Simulation summary

hexagonal Sn₃Cu₂In (P6̄m2, no. 187) / r²SCAN / ρλ figure of merit for c-axis transport: 9.797 10⁻¹⁶ Ω m²
MoSi2C3 (P3m1) / r²SCAN / ρλ figure of merit for c-axis transport: 122.6 10⁻¹⁶ Ω m²
tetragonal Ti₄CdAg (P4/mmm, no. 123) / r²SCAN / ρλ figure of merit for c-axis transport: 16.88 10⁻¹⁶ Ω m²
tetragonal TiRu₂P₂ (I4/mmm, no. 139) / r²SCAN / ρλ figure of merit for c-axis transport: 9.363 10⁻¹⁶ Ω m²
tetragonal Ti₅Rh (P4/mmm, no. 123) / r²SCAN / ρλ figure of merit for c-axis transport: 25.12 10⁻¹⁶ Ω m²
tetragonal nickel disilicide (I4/mcm, no. 140) / r²SCAN / ρλ figure of merit for c-axis transport: 16.92 10⁻¹⁶ Ω m²
trigonal Zr₂NbN₃ (P3̄m1, no. 164) / GGA-PBEsol / ρλ figure of merit for c-axis transport: 8.071 10⁻¹⁶ Ω m²
TaTiSi (I4/mmm) / r²SCAN / ρλ figure of merit for c-axis transport: 24.13 10⁻¹⁶ Ω m²
hcp Cd (P63/mmc) / optPBE-vdW / ρλ figure of merit for c-axis transport: 11.43 10⁻¹⁶ Ω m²
Ag2CuAl3 (P-3m1) / GGA-PBEsol / ρλ figure of merit for c-axis transport: 9.834 10⁻¹⁶ Ω m²
hexagonal MgSn (P6̄m2, no. 187) / r²SCAN / ρλ figure of merit for c-axis transport: 9.522 10⁻¹⁶ Ω m²
hexagonal AgLaSn (P6₃/mmc, no. 194) / GGA-PBEsol / ρλ figure of merit for c-axis transport: 63.27 10⁻¹⁶ Ω m²
BaPtSn3 (I4mm), on the lattice of BaPtGe3 / r²SCAN / ρλ figure of merit for c-axis transport: 21.70 10⁻¹⁶ Ω m²
SrIr2Si2 (I4/mmm) / r²SCAN / ρλ figure of merit for c-axis transport: 15.75 10⁻¹⁶ Ω m²
tetragonal BaCuGa (P4/nmm, no. 129), fixed BaPdGa cell / r²SCAN / ρλ figure of merit for c-axis transport: 62.30 10⁻¹⁶ Ω m²
hexagonal BaZnGa (P6₃/mmc, no. 194), fixed SrZnGa cell / r²SCAN / ρλ figure of merit for c-axis transport: 11.48 10⁻¹⁶ Ω m²
tetragonal LiPdH (P4/mmm, no. 123) / optB88-vdW / ρλ figure of merit for c-axis transport: 14.72 10⁻¹⁶ Ω m²
rhombohedral Ag₂AuIn (R3m, no. 160), fixed Ag₂ZnIn cell / GGA-PBEsol / ρλ figure of merit for c-axis transport: 11.49 10⁻¹⁶ Ω m²
rhombohedral CuAuSn (R3̄m, no. 166) / r²SCAN / ρλ figure of merit for c-axis transport: 12.36 10⁻¹⁶ Ω m²
Sc3NiCu2 (P4/mmm), on the lattice of Sc3NiZn2 / r²SCAN / ρλ figure of merit for c-axis transport: 12.41 10⁻¹⁶ Ω m²
Sr2AgMg (P4/mmm), on the lattice of Sr2AgZn / GGA-PBEsol / ρλ figure of merit for c-axis transport: 11.96 10⁻¹⁶ Ω m²
TiWZn4 (P4/mmm) / GGA-PBEsol / ρλ figure of merit for c-axis transport: 25.95 10⁻¹⁶ Ω m²
tetragonal ScZr₃Al₂ (P4̄m2, no. 115), fixed ScZr₃Sn₂ cell / GGA-PBEsol / ρλ figure of merit for c-axis transport: 29.08 10⁻¹⁶ Ω m²
trigonal WTaNb₂C₂ (P3m1, no. 156) / r²SCAN / ρλ figure of merit for c-axis transport: 13.67 10⁻¹⁶ Ω m²